Relaxed structures from a DFT study of V on Ti's site at the I2 stacking fault on (0001) in Ti (P63/mmc)

They can include metastable forms and reference structures, such as a clean host or a free molecule. Learned potentials proposed many of the starting structures, and made any amorphous part.

A guest at one site (Ti119V, net moment 1.1 μB), relaxed in r2SCAN:
120
Lattice="8.8077 -5.0851 0 0 10.1703 0 -1.468 -0.8475 23.2781" pbc="T T T"
Ti 5.862 -3.384 2.279
Ti 7.34 -0.854 2.276
Ti 1.451 -0.826 2.261
Ti 4.392 -0.848 2.27
Ti 0.011 1.67 2.261
Ti 2.959 1.709 2.296
Ti 5.876 1.697 2.275
Ti 1.461 4.228 2.27
Ti 4.408 4.24 2.275
Ti 7.345 4.241 2.273
Ti 0 6.769 2.279
Ti 2.93 6.783 2.276
Ti 4.405 -2.543 4.593
Ti 7.343 -2.549 4.585
Ti 0.001 0.001 4.58
Ti 2.932 -0.006 4.589
Ti 5.864 -0.001 4.583
Ti 1.46 2.542 4.589
Ti 4.41 2.546 4.6
Ti 7.338 2.537 4.592
Ti 0 5.087 4.593
Ti 2.931 5.079 4.583
Ti 5.866 5.086 4.592
Ti 1.464 7.633 4.585
Ti 5.874 -3.391 6.925
Ti 1.469 -0.851 6.925
Ti 7.334 -0.851 6.919
Ti 4.401 -0.846 6.923
Ti -0.003 1.698 6.925
Ti 2.931 1.692 6.924
Ti 5.873 1.691 6.924
Ti 1.468 4.234 6.923
Ti 4.401 4.241 6.924
Ti 7.333 4.234 6.923
Ti 0 6.783 6.925
Ti 2.93 6.777 6.919
Ti 4.4 -2.545 9.26
Ti 7.338 -2.543 9.264
Ti -0.004 -0.002 9.256
Ti 2.934 0 9.264
Ti 5.87 -0.001 9.262
Ti 1.467 2.542 9.264
Ti 4.4 2.541 9.261
Ti 7.338 2.542 9.264
Ti -0.004 5.083 9.26
Ti 2.934 5.084 9.262
Ti 5.871 5.084 9.264
Ti 1.467 7.627 9.264
Ti 7.34 -4.239 11.613
Ti 2.937 -1.696 11.614
Ti 5.872 -1.695 11.61
Ti 1.468 0.848 11.609
Ti 4.403 0.848 11.613
Ti 7.34 0.846 11.612
Ti -0.001 3.392 11.614
Ti 2.936 3.389 11.613
Ti 5.872 3.39 11.61
Ti 1.468 5.932 11.61
Ti 4.403 5.934 11.612
Ti -0.001 8.477 11.613
Ti 1.468 -0.844 13.95
Ti 0.003 1.693 13.95
Ti 5.872 1.699 13.95
Ti 4.407 4.236 13.95
Ti 5.872 -3.386 13.95
Ti 4.407 -0.85 13.952
Ti 7.336 -0.849 13.952
Ti 2.933 1.693 13.951
Ti 1.467 4.242 13.952
Ti 7.336 4.236 13.955
Ti 0.004 6.779 13.95
Ti 2.933 6.778 13.952
Ti 7.339 -4.235 16.282
Ti 2.935 -1.693 16.283
Ti 5.869 -1.697 16.29
Ti 1.465 0.846 16.285
Ti 4.407 0.844 16.282
Ti 7.342 0.85 16.28
Ti 0.002 3.388 16.283
Ti 2.935 3.395 16.282
Ti 5.868 3.388 16.286
Ti 1.465 5.931 16.29
Ti 4.407 5.933 16.28
Ti 0.001 8.473 16.282
Ti 5.876 -3.397 18.604
Ti 1.465 -0.854 18.599
Ti 4.396 -0.847 18.607
Ti 7.342 -0.844 18.596
Ti -0.007 1.696 18.599
Ti 2.944 1.7 18.589
Ti 5.871 1.69 18.597
Ti 1.464 4.231 18.607
Ti 4.399 4.24 18.597
Ti 7.344 4.24 18.609
Ti -0.004 6.787 18.604
Ti 2.94 6.781 18.596
Ti 7.351 -4.265 20.937
Ti 2.925 -1.696 20.929
Ti 5.873 -1.701 20.922
Ti 7.34 0.835 20.919
Ti 1.493 0.862 20.9
Ti 4.408 0.851 20.924
Ti -0.006 3.381 20.929
Ti 2.941 3.392 20.924
Ti 5.88 3.395 20.926
Ti 1.463 5.937 20.922
Ti 4.394 5.939 20.919
Ti -0.018 8.499 20.937
Ti 5.871 -3.408 23.235
Ti 4.4 -0.853 23.235
Ti 7.334 -0.859 23.235
Ti 1.441 -0.817 23.234
Ti 0.013 1.656 23.234
Ti 2.934 1.694 23.236
Ti 5.876 1.696 23.235
Ti 1.461 4.237 23.235
Ti 4.406 4.241 23.235
V 7.252 4.187 23.239
Ti -0.016 6.788 23.235
Ti 2.923 6.781 23.235

A guest at one site (Ti119V, net moment 1.2 μB), relaxed in r2SCAN:
120
Lattice="8.8077 -5.0851 0 0 10.1703 0 -1.468 -0.8475 23.2781" pbc="T T T"
Ti 5.851 -3.38 2.292
Ti 1.451 -0.851 2.269
Ti 7.344 -0.857 2.27
Ti 4.401 -0.845 2.279
Ti -0.011 1.682 2.269
Ti 2.938 1.696 2.268
Ti 5.876 1.701 2.272
Ti 1.469 4.234 2.279
Ti 4.411 4.239 2.272
Ti 7.365 4.253 2.252
Ti -0.002 6.757 2.292
Ti 2.93 6.789 2.27
Ti 4.397 -2.542 4.598
Ti 7.339 -2.539 4.592
Ti -0.004 -0.002 4.579
Ti 2.934 0.003 4.587
Ti 5.879 -0.001 4.583
Ti 1.469 2.54 4.587
Ti 4.397 2.539 4.589
Ti 7.338 2.552 4.585
Ti -0.003 5.08 4.598
Ti 2.939 5.092 4.583
Ti 5.879 5.079 4.585
Ti 1.471 7.626 4.592
Ti 5.873 -3.394 6.925
Ti 1.472 -0.85 6.923
Ti 4.404 -0.843 6.921
Ti 7.335 -0.85 6.926
Ti 0 1.7 6.923
Ti 2.932 1.693 6.925
Ti 5.874 1.694 6.92
Ti 1.472 4.235 6.921
Ti 4.404 4.24 6.92
Ti 7.336 4.236 6.924
Ti -0.003 6.784 6.925
Ti 2.932 6.778 6.926
Ti 4.405 -2.542 9.261
Ti 7.338 -2.544 9.264
Ti 0 0 9.255
Ti 2.934 -0.001 9.263
Ti 5.871 0 9.262
Ti 1.466 2.542 9.263
Ti 4.404 2.543 9.259
Ti 7.338 2.542 9.263
Ti 0.001 5.086 9.261
Ti 2.935 5.084 9.262
Ti 5.87 5.084 9.263
Ti 1.466 7.627 9.264
Ti 7.342 -4.238 11.61
Ti 2.938 -1.695 11.612
Ti 5.873 -1.694 11.614
Ti 1.469 0.848 11.613
Ti 4.405 0.849 11.611
Ti 7.342 0.848 11.61
Ti 0.001 3.392 11.612
Ti 2.938 3.39 11.611
Ti 5.873 3.391 11.614
Ti 1.469 5.933 11.614
Ti 4.405 5.934 11.61
Ti 0.001 8.477 11.61
Ti 5.873 -3.393 13.95
Ti -0.002 6.783 13.95
Ti 1.469 -0.85 13.95
Ti 4.402 -0.844 13.952
Ti 7.345 -0.845 13.952
Ti -0.002 1.697 13.95
Ti 2.94 1.698 13.952
Ti 5.873 1.692 13.95
Ti 1.47 4.234 13.952
Ti 4.402 4.24 13.95
Ti 7.344 4.24 13.954
Ti 2.941 6.783 13.952
Ti 7.342 -4.234 16.285
Ti 2.937 -1.69 16.287
Ti 5.87 -1.696 16.279
Ti 1.467 0.847 16.28
Ti 4.407 0.848 16.289
Ti 7.339 0.851 16.283
Ti 0.005 3.389 16.287
Ti 2.938 3.393 16.289
Ti 5.871 3.39 16.281
Ti 1.466 5.931 16.279
Ti 4.406 5.93 16.283
Ti 0.004 8.475 16.285
Ti 5.873 -3.385 18.596
Ti 7.336 -0.853 18.591
Ti 1.467 -0.843 18.601
Ti 4.412 -0.848 18.606
Ti 0.003 1.692 18.601
Ti 2.929 1.691 18.6
Ti 5.871 1.706 18.603
Ti 1.472 4.246 18.606
Ti 4.413 4.231 18.603
Ti 7.335 4.235 18.61
Ti 0.005 6.778 18.596
Ti 2.929 6.78 18.591
Ti 7.328 -4.253 20.93
Ti 2.933 -1.692 20.919
Ti 5.876 -1.705 20.929
Ti 1.471 0.849 20.93
Ti 7.338 0.823 20.905
Ti 4.409 0.854 20.926
Ti 0.001 3.386 20.919
Ti 2.944 3.391 20.926
Ti 5.899 3.406 20.946
Ti 1.462 5.942 20.929
Ti 4.382 5.944 20.905
Ti -0.019 8.473 20.93
Ti 2.939 -3.383 23.235
Ti 5.864 -3.417 23.235
Ti 1.472 -0.851 23.235
V -1.36 -0.785 23.24
Ti 4.408 -0.844 23.235
Ti -0.001 1.7 23.235
Ti 2.954 1.705 23.235
Ti 5.91 1.704 23.234
Ti -1.461 4.237 23.235
Ti 1.473 4.24 23.235
Ti 4.43 4.267 23.234
Ti -0.027 6.787 23.235

A guest at one site (Ti119V, net moment 1 μB), relaxed in r2SCAN:
120
Lattice="8.8077 -5.0851 0 0 10.1703 0 -1.468 -0.8475 23.2781" pbc="T T T"
Ti 5.875 -3.386 2.279
Ti 1.455 -0.812 2.279
Ti 4.407 -0.83 2.279
Ti 7.351 -0.849 2.281
Ti 0.024 1.667 2.279
V 3.012 1.739 2.281
Ti 5.868 1.688 2.278
Ti 1.484 4.232 2.279
Ti 4.396 4.239 2.278
Ti 7.338 4.237 2.281
Ti 0.005 6.782 2.279
Ti 2.94 6.791 2.281
Ti 4.403 -2.536 4.59
Ti 7.349 -2.544 4.585
Ti -0.023 -0.013 4.607
Ti 2.926 0.022 4.573
Ti 5.88 -0.006 4.594
Ti 1.482 2.523 4.573
Ti 4.397 2.539 4.583
Ti 7.334 2.538 4.589
Ti 0.005 5.082 4.59
Ti 2.934 5.096 4.594
Ti 5.865 5.083 4.589
Ti 1.471 7.637 4.585
Ti 5.877 -3.39 6.916
Ti 1.473 -0.848 6.921
Ti 4.399 -0.843 6.919
Ti 7.336 -0.848 6.922
Ti 0.002 1.7 6.921
Ti 2.933 1.693 6.909
Ti 5.875 1.694 6.924
Ti 1.469 4.232 6.919
Ti 4.404 4.241 6.924
Ti 7.333 4.234 6.928
Ti 0.002 6.785 6.916
Ti 2.934 6.778 6.922
Ti 4.404 -2.543 9.257
Ti 7.341 -2.543 9.261
Ti 0 0 9.261
Ti 2.937 -0.002 9.262
Ti 5.871 0 9.263
Ti 1.466 2.545 9.262
Ti 4.406 2.544 9.261
Ti 7.341 2.541 9.262
Ti 0 5.086 9.257
Ti 2.935 5.085 9.263
Ti 5.871 5.087 9.262
Ti 1.468 7.629 9.261
Ti 7.343 -4.236 11.611
Ti 2.939 -1.693 11.61
Ti 5.872 -1.695 11.608
Ti 1.469 0.848 11.609
Ti 4.406 0.85 11.611
Ti 7.342 0.849 11.611
Ti 0.003 3.392 11.61
Ti 2.939 3.391 11.611
Ti 5.873 3.391 11.609
Ti 1.468 5.933 11.608
Ti 4.406 5.934 11.611
Ti 0.003 8.477 11.611
Ti 1.47 -0.843 13.95
Ti 4.408 -0.848 13.949
Ti 7.339 -0.848 13.949
Ti 0.005 1.695 13.95
Ti 2.935 1.695 13.948
Ti 1.47 4.242 13.949
Ti 7.34 4.238 13.948
Ti 2.935 6.78 13.949
Ti 5.874 -3.386 13.95
Ti 5.874 1.699 13.95
Ti 4.408 4.238 13.95
Ti 0.004 6.78 13.95
Ti 7.341 -4.238 16.28
Ti 2.937 -1.696 16.281
Ti 5.875 -1.693 16.285
Ti 1.471 0.849 16.289
Ti 4.404 0.849 16.28
Ti 7.342 0.847 16.282
Ti 0 3.392 16.281
Ti 2.937 3.39 16.28
Ti 5.875 3.392 16.285
Ti 1.471 5.935 16.285
Ti 4.404 5.935 16.282
Ti 0.001 8.477 16.28
Ti 5.874 -3.393 18.598
Ti 1.47 -0.851 18.596
Ti 4.4 -0.845 18.595
Ti 7.345 -0.844 18.602
Ti -0.002 1.699 18.596
Ti 2.941 1.699 18.598
Ti 5.874 1.69 18.597
Ti 1.468 4.234 18.595
Ti 4.4 4.242 18.597
Ti 7.345 4.241 18.597
Ti -0.002 6.784 18.598
Ti 2.941 6.784 18.602
Ti 7.343 -4.232 20.923
Ti 2.932 -1.69 20.927
Ti 5.87 -1.694 20.917
Ti 1.466 0.847 20.93
Ti 4.407 0.847 20.921
Ti 7.343 0.852 20.93
Ti 0.002 3.384 20.927
Ti 2.937 3.393 20.921
Ti 5.867 3.388 20.911
Ti 1.468 5.931 20.917
Ti 4.41 5.934 20.93
Ti 0.006 8.476 20.923
Ti 2.934 -3.385 23.239
Ti 5.882 -3.388 23.244
Ti 4.416 -0.855 23.234
Ti 2.926 1.69 23.246
Ti 5.867 1.694 23.239
Ti -1.465 4.233 23.239
Ti 4.4 4.234 23.239
Ti 7.315 4.224 23.22
Ti 1.467 4.253 23.234
Ti 0.007 6.789 23.244
Ti 1.459 -0.82 23.256
Ti 0.019 1.673 23.256

A guest at one site (Ti119V, net moment 1.1 μB), relaxed in r2SCAN:
120
Lattice="8.8077 -5.0851 0 0 10.1703 0 -1.468 -0.8475 23.2781" pbc="T T T"
Ti 5.861 -3.385 2.278
Ti 7.34 -0.853 2.286
Ti 1.451 -0.826 2.294
Ti 4.393 -0.849 2.288
Ti 0.01 1.669 2.294
Ti 2.96 1.709 2.264
Ti 5.875 1.698 2.283
Ti 1.461 4.228 2.288
Ti 4.408 4.238 2.283
Ti 7.348 4.242 2.288
Ti -0.001 6.767 2.278
Ti 2.931 6.783 2.286
Ti 7.337 -2.565 4.593
Ti 4.393 -2.541 4.594
V -0.082 -0.047 4.597
Ti 2.907 0.025 4.593
Ti 5.864 -0.004 4.593
Ti 1.475 2.505 4.593
Ti 4.402 2.541 4.594
Ti 7.342 2.539 4.593
Ti -0.004 5.075 4.594
Ti 2.928 5.08 4.593
Ti 5.87 5.088 4.593
Ti 1.447 7.637 4.593
Ti 5.863 -3.387 6.924
Ti 7.34 -0.853 6.917
Ti 1.454 -0.827 6.907
Ti 4.394 -0.848 6.916
Ti 0.011 1.673 6.907
Ti 2.957 1.707 6.938
Ti 5.875 1.698 6.923
Ti 1.462 4.229 6.916
Ti 4.408 4.239 6.923
Ti 7.343 4.24 6.914
Ti -0.002 6.771 6.924
Ti 2.931 6.783 6.917
Ti -0.001 -0.001 9.242
Ti 4.402 -2.547 9.259
Ti 7.341 -2.544 9.255
Ti 2.934 -0.005 9.26
Ti 5.866 -0.003 9.252
Ti 1.463 2.543 9.26
Ti 4.405 2.543 9.269
Ti 7.336 2.541 9.263
Ti -0.005 5.085 9.259
Ti 2.931 5.081 9.252
Ti 5.869 5.082 9.263
Ti 1.468 7.629 9.255
Ti 7.338 -4.236 11.611
Ti 2.935 -1.695 11.609
Ti 5.872 -1.697 11.605
Ti 1.47 0.848 11.611
Ti 4.405 0.846 11.61
Ti 7.337 0.847 11.608
Ti 0 3.389 11.609
Ti 2.935 3.392 11.61
Ti 5.873 3.39 11.614
Ti 1.467 5.933 11.605
Ti 4.402 5.931 11.608
Ti 0.001 8.472 11.611
Ti 5.871 -3.39 13.947
Ti 1.468 -0.847 13.947
Ti 4.404 -0.849 13.948
Ti 7.338 -0.849 13.946
Ti 0 1.695 13.947
Ti 2.935 1.694 13.947
Ti 5.872 1.695 13.95
Ti 1.467 4.238 13.948
Ti 4.404 4.237 13.95
Ti 7.34 4.238 13.947
Ti 0 6.779 13.947
Ti 2.934 6.779 13.946
Ti 7.339 -4.24 16.281
Ti 2.935 -1.697 16.28
Ti 5.872 -1.695 16.281
Ti 1.468 0.847 16.281
Ti 4.402 0.847 16.28
Ti 7.339 0.845 16.279
Ti -0.002 3.39 16.28
Ti 2.935 3.388 16.28
Ti 5.873 3.39 16.281
Ti 1.468 5.933 16.281
Ti 4.401 5.933 16.279
Ti -0.002 8.475 16.281
Ti 5.87 -3.391 18.594
Ti 1.467 -0.849 18.594
Ti 4.402 -0.849 18.596
Ti 7.338 -0.849 18.597
Ti -0.001 1.695 18.594
Ti 2.935 1.694 18.597
Ti 5.871 1.694 18.594
Ti 1.466 4.237 18.596
Ti 4.403 4.237 18.594
Ti 7.339 4.237 18.601
Ti -0.001 6.779 18.594
Ti 2.934 6.779 18.597
Ti 7.337 -4.236 20.919
Ti 2.934 -1.693 20.921
Ti 5.868 -1.698 20.923
Ti 1.464 0.845 20.917
Ti 4.406 0.844 20.92
Ti 7.34 0.85 20.918
Ti 0.001 3.388 20.921
Ti 2.934 3.394 20.92
Ti 5.867 3.387 20.919
Ti 1.463 5.93 20.923
Ti 4.406 5.931 20.918
Ti 0.001 8.472 20.919
Ti 5.874 -3.393 23.242
Ti 1.465 -0.851 23.238
Ti 4.399 -0.849 23.245
Ti 7.338 -0.847 23.235
Ti -0.005 1.694 23.238
Ti 2.94 1.697 23.228
Ti 5.871 1.693 23.236
Ti 1.464 4.234 23.245
Ti 4.402 4.237 23.236
Ti 7.34 4.237 23.248
Ti -0.001 6.784 23.242
Ti 2.935 6.779 23.235

A guest at one site (Ti119V, net moment 0.9 μB), relaxed in r2SCAN:
120
Lattice="8.8077 -5.0851 0 0 10.1703 0 -1.468 -0.8475 23.2781" pbc="T T T"
Ti 5.877 -3.391 2.292
Ti 1.472 -0.849 2.284
Ti 4.403 -0.844 2.286
Ti 7.339 -0.85 2.277
Ti 0.001 1.699 2.284
Ti 2.933 1.693 2.284
Ti 5.877 1.693 2.283
Ti 1.471 4.235 2.286
Ti 4.405 4.243 2.283
Ti 7.334 4.234 2.274
Ti 0.002 6.785 2.292
Ti 2.934 6.78 2.277
Ti 4.4 -2.54 4.598
Ti 7.347 -2.539 4.604
Ti -0.019 -0.012 4.582
Ti 2.932 0.021 4.601
Ti 5.886 -0.008 4.592
Ti 1.485 2.528 4.601
Ti 4.391 2.535 4.592
Ti 7.335 2.545 4.602
Ti 0 5.08 4.598
Ti 2.936 5.101 4.592
Ti 5.872 5.08 4.602
Ti 1.475 7.632 4.604
Ti 5.872 -3.388 6.926
Ti 1.461 -0.819 6.923
Ti 4.408 -0.831 6.921
Ti 7.348 -0.847 6.931
Ti 0.021 1.675 6.923
V 2.976 1.718 6.904
Ti 5.859 1.688 6.922
Ti 1.484 4.232 6.921
Ti 4.392 4.229 6.922
Ti 7.344 4.24 6.932
Ti 0.003 6.779 6.926
Ti 2.941 6.787 6.931
Ti 2.93 0.008 9.245
Ti 1.472 2.533 9.245
Ti 4.401 2.54 9.249
Ti 7.348 -2.553 9.26
Ti 4.407 -2.53 9.263
Ti -0.019 -0.011 9.28
Ti 5.884 -0.01 9.271
Ti 7.33 2.532 9.262
Ti 0.012 5.081 9.263
Ti 2.934 5.101 9.271
Ti 5.858 5.081 9.262
Ti 1.463 7.639 9.26
Ti 7.336 -4.237 11.617
Ti 2.935 -1.688 11.601
Ti 5.874 -1.697 11.618
Ti 1.47 0.849 11.603
Ti 4.403 0.848 11.597
Ti 7.341 0.846 11.616
Ti 0.006 3.385 11.601
Ti 2.936 3.389 11.597
Ti 5.868 3.388 11.606
Ti 1.468 5.935 11.618
Ti 4.403 5.934 11.616
Ti -0.001 8.472 11.617
Ti 1.469 -0.849 13.948
Ti 4.402 -0.845 13.946
Ti -0.001 1.696 13.948
Ti 2.939 1.697 13.943
Ti 5.871 1.691 13.947
Ti 1.47 4.234 13.946
Ti 4.4 4.239 13.947
Ti 5.871 -3.393 13.955
Ti 7.346 -0.848 13.951
Ti 7.34 4.237 13.953
Ti -0.002 6.781 13.955
Ti 2.938 6.786 13.951
Ti 7.341 -4.236 16.283
Ti 2.937 -1.694 16.281
Ti 5.871 -1.695 16.278
Ti 1.468 0.847 16.277
Ti 4.404 0.847 16.28
Ti 7.339 0.848 16.284
Ti 0.002 3.39 16.281
Ti 2.936 3.39 16.28
Ti 5.871 3.389 16.276
Ti 1.468 5.931 16.278
Ti 4.405 5.931 16.284
Ti 0.002 8.475 16.283
Ti 5.872 -3.386 18.597
Ti 1.468 -0.843 18.595
Ti 4.407 -0.849 18.595
Ti 7.337 -0.85 18.595
Ti 0.004 1.693 18.595
Ti 2.933 1.693 18.593
Ti 5.872 1.698 18.596
Ti 1.469 4.241 18.595
Ti 4.407 4.236 18.596
Ti 7.337 4.235 18.594
Ti 0.003 6.778 18.597
Ti 2.933 6.779 18.595
Ti 7.34 -4.24 20.917
Ti 2.936 -1.697 20.917
Ti 5.874 -1.694 20.923
Ti 1.47 0.849 20.925
Ti 4.403 0.849 20.917
Ti 7.34 0.845 20.919
Ti -0.001 3.391 20.917
Ti 2.936 3.388 20.917
Ti 5.874 3.391 20.923
Ti 1.47 5.934 20.923
Ti 4.403 5.934 20.919
Ti -0.001 8.476 20.917
Ti 2.942 -3.387 23.241
Ti 5.872 -3.395 23.237
Ti 1.469 -0.853 23.234
Ti -1.463 -0.845 23.237
Ti 4.4 -0.845 23.234
Ti -0.004 1.698 23.234
Ti 2.942 1.698 23.237
Ti 5.873 1.689 23.236
Ti -1.463 4.241 23.241
Ti 1.468 4.232 23.234
Ti 4.4 4.242 23.236
Ti -0.004 6.783 23.237

A guest at one site (Ti119V, net moment 0.3 μB), relaxed in r2SCAN:
120
Lattice="8.8077 -5.0851 0 0 10.1703 0 -1.468 -0.8475 23.2781" pbc="T T T"
Ti 5.879 -3.393 2.28
Ti 7.335 -0.851 2.282
Ti 1.475 -0.85 2.279
Ti 4.405 -0.84 2.284
Ti 0.002 1.702 2.279
Ti 2.931 1.692 2.278
Ti 5.88 1.693 2.283
Ti 1.476 4.235 2.284
Ti 4.406 4.246 2.283
Ti 7.336 4.235 2.277
Ti 0.002 6.788 2.28
Ti 2.931 6.778 2.282
Ti 4.405 -2.543 4.587
Ti 7.343 -2.542 4.602
Ti 0 0 4.608
Ti 2.935 0 4.602
Ti 5.874 0 4.603
Ti 1.467 2.541 4.602
Ti 4.403 2.542 4.587
Ti 7.34 2.547 4.602
Ti 0 5.086 4.587
Ti 2.937 5.087 4.603
Ti 5.876 5.083 4.602
Ti 1.47 7.63 4.602
Ti 5.858 -3.382 6.921
Ti 4.399 -0.857 6.929
Ti 1.446 -0.834 6.928
Ti 7.35 -0.847 6.929
Ti 0.001 1.67 6.928
Ti 2.95 1.703 6.922
Ti 5.866 1.704 6.928
Ti 1.458 4.238 6.929
Ti 4.409 4.228 6.928
Ti 7.362 4.25 6.928
Ti 0 6.765 6.921
Ti 2.942 6.789 6.929
Ti 4.408 -2.544 9.27
Ti 7.338 -2.541 9.257
V 0.001 0 9.272
Ti 2.939 0.001 9.257
Ti 5.871 0 9.26
Ti 1.47 2.544 9.257
Ti 4.402 2.541 9.27
Ti 7.339 2.54 9.257
Ti 0.001 5.089 9.27
Ti 2.936 5.085 9.26
Ti 5.869 5.085 9.257
Ti 1.469 7.626 9.257
Ti 7.347 -4.238 11.603
Ti 2.942 -1.695 11.614
Ti 5.882 -1.697 11.611
Ti 1.468 0.848 11.605
Ti 4.399 0.845 11.609
Ti 7.344 0.857 11.609
Ti 0.003 3.395 11.614
Ti 2.932 3.387 11.609
Ti 5.872 3.39 11.615
Ti 1.471 5.942 11.611
Ti 4.414 5.931 11.609
Ti 0.003 8.482 11.603
Ti 5.88 -3.393 13.943
Ti 1.468 -0.846 13.939
Ti 0.002 1.694 13.939
Ti 2.935 1.695 13.944
Ti 7.347 4.242 13.94
Ti 0.002 6.788 13.943
Ti 4.407 -0.847 13.951
Ti 7.345 -0.843 13.951
Ti 5.873 1.695 13.951
Ti 1.47 4.24 13.951
Ti 4.404 4.239 13.951
Ti 2.942 6.782 13.951
Ti 7.343 -4.235 16.281
Ti 2.937 -1.691 16.281
Ti 5.873 -1.694 16.278
Ti 1.469 0.848 16.278
Ti 4.408 0.849 16.28
Ti 7.343 0.85 16.28
Ti 0.004 3.389 16.281
Ti 2.939 3.393 16.28
Ti 5.875 3.392 16.279
Ti 1.469 5.933 16.278
Ti 4.408 5.934 16.28
Ti 0.004 8.477 16.281
Ti 5.874 -3.387 18.595
Ti 1.47 -0.845 18.595
Ti 4.407 -0.847 18.596
Ti 7.34 -0.848 18.592
Ti 0.004 1.695 18.595
Ti 2.936 1.695 18.592
Ti 5.874 1.698 18.595
Ti 1.47 4.24 18.596
Ti 4.407 4.238 18.595
Ti 7.341 4.238 18.592
Ti 0.003 6.78 18.595
Ti 2.936 6.781 18.592
Ti 7.341 -4.24 20.917
Ti 2.938 -1.697 20.918
Ti 5.877 -1.692 20.92
Ti 7.342 0.845 20.917
Ti 1.473 0.85 20.919
Ti 4.403 0.85 20.918
Ti -0.001 3.393 20.918
Ti 2.938 3.388 20.918
Ti 5.877 3.393 20.92
Ti 1.473 5.935 20.92
Ti 4.402 5.936 20.917
Ti -0.001 8.478 20.917
Ti 2.939 -3.388 23.24
Ti 5.873 -3.391 23.234
Ti -1.465 -0.846 23.244
Ti 1.47 -0.848 23.234
Ti 4.404 -0.846 23.235
Ti 0.001 1.697 23.234
Ti 2.939 1.697 23.24
Ti 5.873 1.694 23.234
Ti -1.465 4.239 23.24
Ti 1.47 4.237 23.235
Ti 4.404 4.239 23.234
Ti 0 6.782 23.234
